Q: What does HSE06 on r²SCAN geometries give for InP in F-43m (under a constant hydrostatic pressure of 4 GPa, in shear on (111) along [11-2], other stresses relaxed, stress and strain counted from the hydrostatic state) (remark: not checked against measurements)?
A: The τ_ideal (est. at r2SCAN γ_peak) is 4.47 GPa.

Q: What does B2GP-PLYP-D3(BJ)//ωB97X-D3(BJ) give for the gas-phase dissociative ionization e⁻ + WO2Et2 → W(O)Et2⁺ (rearranged) + O + 2 e⁻ (remark: not checked against measurements)?
A: The 0 K thermochemical limit for the reaction is 14.22 eV.

Q: What does B2GP-PLYP-D3(BJ)//ωB97X-D3(BJ) give for the gas-phase dissociative electron attachment e⁻ + ReI2 → ReI + I⁻ (remark: not checked against measurements; a ground state's spin is unsure)?
A: The 0 K thermochemical limit for the reaction is 0.64 eV.

Q: What does ωB97M-V//ωB97X-D3(BJ) give for the gas-phase dissociative ionization e⁻ + SnMe2(OMe) → SnMe2⁺ + OCH3 + 2 e⁻ (remark: not checked against measurements)?
A: The 0 K thermochemical limit for the reaction is 9.85 eV.

Task: estimate the optB88-vdW//rev-vdW-DF2 result for acac_ad + HCOOH_ad → Hacac_ad + HCOO_ad on the (110) surface of Mo (Hacac: acetylacetone (enol), acac: acetylacetonate) (remark: the same calculation in rev-vdW-DF2 missed its lab check).
Answer: activation energy relative to the separately adsorbed reactants 0.51 eV

Q: What does hybrid DFT (HSE06) give for a vacancy of Ga next to a vacancy of N in wurtzite GaN in P63mc (net spin 0 μB at charge 0 and 1 μB at charge -1) (remark: a lower electronic state was found; such values missed their lab check)?
A: The ΔE_rel at q = 0, initial geometry q = -1 is 1.79 eV and the ΔE_rel at q = -1, initial geometry q = 0 is 1.33 eV.

Task: estimate the HSE06 on r²SCAN geometries result for a Zn atom (bonded to 3 O; to 4 O without the defect; 1.70 Å from the defect) at an O vacancy (charge 0; the missing O was bonded to 4 Zn; nearest metals Zn at 1.6 Å, Zn at 1.7 Å, Zn at 1.7 Å, Zn at 1.9 Å and Zn at 3.7 Å) in amorphous Ga-Zn oxide (Ga:Zn = 1:5) (remark: such values missed their lab check; a learned potential made the glass; the sign means little, as η is near 1).
Answer: electric quadrupole interaction constant C_Q(⁶⁷Zn) 16.6 MHz

Task: estimate the r²SCAN+rVV10 result for the ligand transfer F* + BBr3 → Br* + BFBr2, which hands Br to a top Hf atom (originally bonded to 5 F and 3 O) on fluorinated monoclinic HfO2(-111), with 18.3 F per nm² (1.31 nm² cell) (remark: the starting site has a lower form; the surface is metastable, as it has a lower form).
Answer: r(Br-Hf) at the TS, bond formed 2.58 Å, r(B-F) at the TS, bond formed 1.42 Å, B-Br separation at the saddle point (bond broken in the reaction) 2.53 Å and lower bound for the TS imaginary mode (magnitude) 95 cm⁻¹

Task: estimate the ωB97M-V//ωB97X-D3(BJ) result for the gas-phase dissociation GaCpMe2⁻ (rearranged) → GaCpMe + CH3⁻ (remark: not checked against measurements).
Answer: ΔE of dissociation at 0 K 3.17 eV

Task: estimate the PBEsol ΔSCF on HSE06 geometries result for an O atom (bonded to 2 Si at 1.62 to 1.71 Å with an angle of 148°; 1.7 Å from the defect's centre; at the Si/SiO2 interface at the channel's lower face) at a Si dangling bond (backed by two Si and one O) (charge -1; at the Si/SiO2 interface at the channel's lower face) in a stack of HfO2/nitrided SiO2/Si(001) (remark: atoms' shifts narrowly missed their lab check; one small model of the interface).
Answer: O 1s binding energy shift with respect to the average peak position within the amorphous SiO2 on top of the channel without the defect -1.79 eV, initial-state part of the O 1s shift (relative to the mean line inside the amorphous SiO2 on the channel's upper face without the defect) -0.66 eV and final-state (screening) part of the O 1s shift (relative to the mean line inside the amorphous SiO2 on the channel's upper face without the defect) -1.13 eV

Task: estimate the scalar-relativistic ωB97M-V result for an isolated pair of neutral Al and Sc atoms (lowest electronic state found, classical scattering by the repulsive part of the potential, by centre-of-mass energy) (remark: not checked against measurements).
Answer: σ_MT(E = 100 eV) 3.26 Å², σ_MT(E = 300 eV) 1.75 Å², σ_MT(E = 1000 eV) 0.760 Å² and σ_MT(E = 3000 eV) 0.333 Å²

Q: What does DFT-PBEsol give for the band of the C-H stretch of CH3 bonded to C (mixed with the C-H stretch of CH2 bonded to C and N; the 2nd highest in wavenumber of 3 such; one mode per cell) at the reacting site after the step Hf(NEtMe)4 → Hf(NEtMe)3* + NEtMe* on β-Si3N4(0001) with no adsorbed species (in-plane cell area of 1.5 nm²) (remark: the product may have lower forms)?
A: The avg. bond length (stretching bonds) is 1.115 Å.